| formula | space group | theory | calculated band-gap energy [eV] |
|---|---|---|---|
| CaNiF6 | R-3 | r²SCAN+U | 2.71 |